First-principles data

- CaTiF4 (space group R-3m): r2SCAN+U mean atomic volume 12 Å3/atom
- ZnAu3GaSe4 (space group P2/m): r2SCAN+rVV10 mean atomic volume 24 Å3/atom